Calculated properties

When a surface Al atom (bonded to F and 2 O, and to Cl of the adsorbate; 1.0 Å below the adsorbate-free surface's top heavy atom) beside intact adsorbed TaCl5 on amorphous Al2O3 with 7.2 F per nm² (coverage 0.90 per nm²) is calculated with r2SCAN ΔSCF on r2SCAN+rVV10 geometries (remark: its lab check passed, but had no case like this; one small patch, and a learned potential made the glass; the surface is metastable, as it has a lower form; its calibration, in a metal, may not carry over; a bond of the surface opens), the Al 2p3/2 XPS binding energy referred to the vacuum level of the surface before adsorption and calibrated to a single measured peak is 80.90 eV. When a surface Al atom (bonded to 6 Ni and 3 Al, and to Cl and P of the adsorbate; level with the adsorbate-free surface's top heavy atom) beside reacted PCl3 (split into P (on Al and Ni) and 3 × Cl (on Al and Ni)) on clean (110) surface of NiAl (adsorption density 1.08 nm⁻²) is calculated with r2SCAN ΔSCF on r2SCAN+rVV10 geometries (remark: its lab check passed, but had no case like this; its calibration, in a metal, may not carry over; other products may be lower), the Al 2p3/2 binding energy (referenced to the Fermi level, calibrated to one measured line) is 73.16 eV.